Simulation summary

Crystal & Symmetry & Case & Functional & Remark & Result \\
\hline
SiH8 & I-4m2 & at 1 GPa & DFT-LDA & - & orientationally averaged effective hole mass (harmonic average) 1.238 m_e \\
AsNO & #24 & using the PNO cell parameters & r2SCAN-L & - & orientationally averaged effective hole mass (harmonic average) 1.738 m_e \\
C32H22O2 & P21/c & - & r2SCAN+rVV10 & - & orientationally averaged effective hole mass (harmonic average) 0.897 m_e \\
Li$_{2}$CdSiS$_{2}$Se$_{2}$ & #9 & under biaxial strain of -1.5% in the (001) plane & r2SCAN meta-GGA & - & orientationally averaged effective hole mass (harmonic average) 0.951 m_e; strain-induced change in total energy 2.774 meV/atom; mean biaxial stress (tension positive) -1.256 GPa \\
La$_{4}$SeS$_{3}$O$_{4}$ & #8 & at p = 6 GPa & DFT (PBEsol) & doubtful & orientationally averaged effective hole mass (harmonic average) 0.833 m_e \\
CaAg$_{2}$SnTe$_{4}$ & #121 & - & EV93 & - & orientationally averaged effective hole mass (harmonic average) 0.378 m_e \\
C$_{10}$H$_{8}$BrSb$_{3}$O$_{2}$ & #11 & - & TASK & - & orientationally averaged effective hole mass (harmonic average) 0.697 m_e \\
C14H8S2 & P21/c & on the lattice of C14H8Se2 & DFT-LDA & - & orientationally averaged effective hole mass (harmonic average) 4.540 m_e \\